Within HSE06 ΔSCF on r2SCAN+rVV10 geometries, a surface Al atom (bonded to 3 N, and to C of the adsorbate; 1.7 Å below the adsorbate-free surface's top heavy atom; Al-N 1.88 Å, Al-adsorbate C 2.13 Å) beside intact adsorbed GaMe3 on F-covered AlN(0001) (3 F per 4 topmost Al) (adsorbate coverage of 1.00 per nm²) (remark: its lab check passed, but had no case like this; the slab has an unscreened polarization field; the slab's own field lowers the top's lines by roughly 0.55 eV against the substrate's; at best metastable, as a reacted form is lower; a bond of the surface opens) is found to have a ΔE_B(Al 2p3/2) relative to the substrate line of 0.37 eV.

An Al atom (bonded to C and 2 Cl, and to 3 O of the surface) of intact adsorbed AlMeCl2 on bare, unpassivated (0001) surface of the α polymorph of Al₂O₃ (adsorbate coverage of 0.73 per nm²) was studied in HSE06 ΔSCF on r2SCAN+rVV10 geometries (remark: its lab check passed, but had no case like this), where its ΔE_B(Al 2p3/2) relative to the substrate line equals 1.70 eV.